PbTe(110) on top of MgWO₄(010), coincidence cell 2
functional: r2SCAN+rVV10
interfacial work of separation: 0.339 J/m2
shortest interatomic distance across the interface: 2.91 Å
interface dipole potential: -0.0119 eV

Ba₅Sb₄(001)/BaS(100) heterojunction
functional: r2SCAN+rVV10 with HSE06 band edges
valence band step from BaS to Ba₅Sb₄: 2.17 eV
conduction band step from BaS to Ba₅Sb₄: -0.182 eV

Gd₃NbO₇(100)/CuAlS₂(110) heterojunction, coincidence cell 2
functional: r2SCAN+rVV10 with HSE06 band edges
remark: 4f levels left out
valence band step from CuAlS₂ to Gd₃NbO₇: -2.17 eV
conduction band step from CuAlS₂ to Gd₃NbO₇: -1.05 eV

AgYTe₂(100)/TiO₂(100) [P4₂/mnm] heterojunction
functional: r2SCAN+rVV10 with HSE06 band edges
valence band step from TiO₂ to AgYTe₂: 2.87 eV
conduction band step from TiO₂ to AgYTe₂: 0.936 eV

orthorhombic perovskite BaTiO₃(010)/CdP₂(100) heterojunction
functional: r2SCAN+rVV10 with HSE06 band edges
valence band step from CdP₂ to BaTiO₃: -2.62 eV
conduction band step from CdP₂ to BaTiO₃: -1.22 eV

Te(101̄0)/hexagonal CdSe(112̄0) heterojunction
functional: r2SCAN+rVV10 with HSE06 band edges
valence band step from CdSe to Te: 1.26 eV
conduction band step from CdSe to Te: 0.217 eV

film of amorphous LaScO₃ on 4H-SiC
functional: r2SCAN with hybrid band edges
remark: a learned potential made the glass; this method failed a lab check: barrier for electrons
conduction band offset (LaScO₃ relative to 4H-SiC): 0.0300 eV

Pm-3m ZrRu(110) on I4/mmm SrO2(001)
functional: r2SCAN+rVV10 with HSE06 band edges
remark: this method failed a lab check: a barrier's change between two metals on one substrate
n-type Schottky barrier height: 2.48 eV
p-type Schottky barrier height: 2.23 eV

TaTe₂(201̄) on top of MgPd(110)
functional: r2SCAN+rVV10
interfacial work of separation: 1.06 J/m2
shortest interatomic distance across the interface: 2.67 Å
work function of TaTe₂ minus that of MgPd: 0.776 eV

Ga₂AsP(100) [zincblende (110)]/Sb₂S₃(100) heterojunction
functional: r2SCAN+rVV10 with HSE06 band edges
valence band step from Sb₂S₃ to Ga₂AsP: 1.18 eV
conduction band step from Sb₂S₃ to Ga₂AsP: 1.15 eV

Ag(111)/P(010) interface
functional: r2SCAN+rVV10 with HSE06 band edges
remark: this method failed a lab check: a barrier's change between two metals on one substrate
n-type Schottky barrier height: 0.246 eV
p-type Schottky barrier height: 0.147 eV

rock-salt NbN(100) on top of 6H SiC(101̄0)
functional: r2SCAN+rVV10
remark: this method failed a lab check: work of separation
interfacial work of separation: 3.15 J/m2